First-principles data

Task: estimate the DFT (r2SCAN) result for tetragonal InAu2Sb (space group P4/mmm).
Answer: unit cell dimension a 4.013 Å and lattice parameter c 5.719 Å

Q: What does r2SCAN+rVV10 give for trigonal ZrSnS2Te2 (space group P3m1)?
A: The unit cell dimension a is 3.838 Å and the lattice parameter c is 25.68 Å.

Task: estimate the DFT (r2SCAN) result for Zn4S3Se (space group Pmc21).
Answer: unit cell dimension a 3.857 Å, cell length b 6.682 Å and lattice parameter c 12.63 Å

Q: What does DFT-PBEsol give for a P dopant on a N site (site 1 of 2) in rhombohedral In5N3As2 (space group R-3m) (16.7% P-doped)?
A: The unit cell dimension a is 3.529 Å, the lattice parameter c is 47.61 Å, the mean dopant-site bond length (CN = 6) is 2.652 Å and the volume change per atom is 4.798 %.

Task: estimate the DFT (r2SCAN) result for Ge substituting for Nb in ScNbO4 (space group Pnc2) (1 in 8).
Answer: unit cell dimension a 5.090 Å, cell length b 4.809 Å, lattice parameter c 5.668 Å, mean dopant-site bond length (CN = 4) 1.839 Å and volume change per atom -1.012 %

Task: estimate the DFT (r2SCAN) result for Ta substituting for Nb in LaNbO4 (space group I41/a) (1 in 8).
Answer: unit cell dimension a 5.407 Å, lattice parameter c 11.62 Å, mean dopant-site bond length (CN = 4) 1.869 Å and volume change per atom 0.003 %

Q: What does DFT (r2SCAN) give for substitutional Cu (site 2 of 2) in monoclinic gold (space group C2/m) (sublattice concentration 1/27)?
A: The unit cell dimension a is 4.990 Å, the cell length b is 2.884 Å, the lattice parameter c is 7.437 Å, the mean dopant-site bond length (CN = 12) is 2.860 Å and the volume change per atom is -1.110 %.

Task: estimate the DFT (r2SCAN) result for a Pb dopant on a Ga site in hexagonal LaGa3 (space group P63/mmc) (sublattice concentration 1/18).
Answer: unit cell dimension a 6.679 Å, lattice parameter c 4.583 Å, mean dopant-site bond length (CN = 6) 2.933 Å and volume change per atom 2.151 %

Q: What does DFT (r2SCAN) give for cubic Ba2CoPtO6 (space group Fm-3m) (remark: not the ground state)?
A: The unit cell dimension a is 8.009 Å.

Q: What does DFT-PBEsol give for a Ta dopant on a Sc site in trigonal BaSc2S3 (space group P-3m1) (sublattice concentration 1/8)?
A: The unit cell dimension a is 3.780 Å, the lattice parameter c is 9.858 Å, the mean dopant-site bond length (CN = 6) is 2.563 Å and the volume change per atom is -1.280 %.

Task: estimate the DFT-PBEsol result for a Zn dopant on a Pt site in orthorhombic platinum digermanide (space group Pnnm) (sublattice concentration 1/8).
Answer: unit cell dimension a 5.788 Å, cell length b 6.223 Å, lattice parameter c 2.915 Å, mean dopant-site bond length (CN = 6) 2.570 Å and volume change per atom 0.256 %

Q: What does DFT (r2SCAN) give for rhombohedral Pd3SbO8 (space group R-3m)?
A: The unit cell dimension a is 6.105 Å and the lattice parameter c is 15.14 Å.

Task: estimate the DFT (r2SCAN) result for a sheet of Ni2TeSe3.
Answer: unit cell dimension a 7.106 Å and thickness between the outermost atoms 3.020 Å

Task: estimate the DFT (r2SCAN) result for CaZr5N6 (space group C2/m).
Answer: unit cell dimension a 5.657 Å, cell length b 9.788 Å, lattice parameter c 5.661 Å, volumetric mass density 6.522 g/cc, avg. NN distance r_NN 2.273 Å and cell angle beta (conventional cell) 109.5 °

Q: What does DFT (r2SCAN) give for tetragonal MgZn3S4 (space group I-42m)?
A: The unit cell dimension a is 5.459 Å and the lattice parameter c is 10.89 Å.

Task: estimate the DFT (r2SCAN) result for Al substituting for Zn (site 6 of 6) in HgZn3S3Se (space group P3m1) (1 in 18).
Answer: unit cell dimension a 3.946 Å, lattice parameter c 26.18 Å, mean dopant-site bond length (CN = 4) 2.306 Å and volume change per atom 0.964 %

Task: estimate the r2SCAN+D3(BJ) result for I substituting for Te (site 1 of 3) in In8Te3Se4S (space group Pm) (1 in 6).
Answer: unit cell dimension a 7.124 Å, cell length b 4.127 Å, lattice parameter c 17.30 Å, mean dopant-site bond length (CN = 3) 3.063 Å and volume change per atom 0.245 %

Q: What does DFT (r2SCAN) give for an Ag dopant on a Zn site in defect chalcopyrite zinc selenogallate (sublattice concentration 1/5)?
A: The unit cell dimension a is 5.610 Å, the lattice parameter c is 10.86 Å, the mean dopant-site bond length (CN = 4) is 2.596 Å and the volume change per atom is 0.855 %.

Q: What does DFT-PBEsol give for a Ga dopant on an Al site (8-fold site) in tetragonal Rh3CoAl4 (space group P4/mmm) (sublattice concentration 1/16)?
A: The unit cell dimension a is 2.944 Å, the lattice parameter c is 11.72 Å, the mean dopant-site bond length (CN = 8) is 2.566 Å and the volume change per atom is 0.140 %.

Task: estimate the DFT-PBEsol result for a Ce dopant on a La site in anti-ThCr2Si2-type La2BiO2 (10% Ce-doped).
Answer: unit cell dimension a 4.032 Å, lattice parameter c 13.81 Å, mean dopant-site bond length (CN = 4) 2.247 Å and volume change per atom -1.889 %

Q: What does DFT (r2SCAN) give for trigonal La3CuAl3Si2 (space group P31m)?
A: The unit cell dimension a is 7.234 Å and the lattice parameter c is 4.396 Å.

Q: What does DFT (r2SCAN) give for Sc substituting for Ca (11-fold site) in Ca3SiO (space group Imma) (16.7% Sc)?
A: The unit cell dimension a is 6.570 Å, the cell length b is 9.018 Å, the lattice parameter c is 6.711 Å, the mean dopant-site bond length (CN = 2) is 2.150 Å and the volume change per atom is -4.138 %.

Q: What does HSE06+D3 give for rhombohedral CdAt2 (space group R-3m)?
A: The unit cell dimension a is 4.370 Å, the lattice parameter c is 43.11 Å, the volumetric mass density is 7.439 g/cc, the avg. NN distance r_NN is 3.086 Å and the average interlayer spacing is 7.186 Å.

Task: estimate the hybrid DFT (HSE06) result for Sb substituting for As in AlAsO4 (space group P21) (1 in 8).
Answer: unit cell dimension a 5.191 Å, cell length b 8.718 Å, lattice parameter c 5.268 Å, mean dopant-site bond length (CN = 4) 1.844 Å and volume change per atom 1.444 %

Task: estimate the DFT (r2SCAN) result for a Te dopant on a Cl site (6-fold site) in tetragonal CsLiCl2 (space group P4/nmm) (sublattice concentration 1/16).
Answer: unit cell dimension a 4.943 Å, lattice parameter c 9.628 Å, ⟨d_NN⟩ at the dopant site 2.759 Å and volume change per atom 3.052 %

Q: What does DFT-PBEsol give for α-calcium difluoride?
A: The unit cell dimension a is 5.426 Å.
In experiments on it, a = 5.463 Å.

Task: estimate the hybrid DFT (HSE06) result for monoclinic Ba2LaNbO6 (space group C2/m).
Answer: unit cell dimension a 10.49 Å, cell length b 6.075 Å, lattice parameter c 6.142 Å, volumetric mass density 6.246 g/cc, avg. NN distance r_NN 2.172 Å and mean nearest-neighbour (NN) distance of barium for a coordination number of 5 2.773 Å

Q: What does DFT (r2SCAN) give for hexagonal Nb4AlC2P (space group P-6m2)?
A: The unit cell dimension a is 3.211 Å, the lattice parameter c is 12.69 Å, the volumetric mass density is 6.647 g/cc, the avg. NN distance r_NN is 2.327 Å and the minimum nearest-neighbour distance is 2.182 Å.

Q: What does DFT (r2SCAN) give for orthorhombic InGa3AsSb3 (space group Pmm2)?
A: The unit cell dimension a is 4.328 Å, the cell length b is 4.338 Å and the lattice parameter c is 12.25 Å.

Q: What does DFT (r2SCAN) give for orthorhombic TaWMoP3 (space group Pmm2)?
A: The unit cell dimension a is 3.220 Å, the cell length b is 3.260 Å and the lattice parameter c is 17.00 Å.

Q: What does r2SCAN+D3(BJ) give for a Sn dopant on a Ni site in O1-nickel(IV) oxide (sublattice concentration 1/9)?
A: The unit cell dimension a is 2.823 Å, the mean dopant-site bond length (CN = 6) is 2.041 Å and the volume change per atom is 5.159 %.

Task: estimate the DFT (r2SCAN) result for orthorhombic Rb2VAs2 (space group Ibam).
Answer: unit cell dimension a 7.503 Å, cell length b 13.93 Å and lattice parameter c 6.284 Å